Computed values

| Formula | Symmetry | Theory | Calculated smallest direct gap [eV] |
|---|---|---|---|
| SrMoF6 | No. 12 | r²SCAN+U | 1.99 |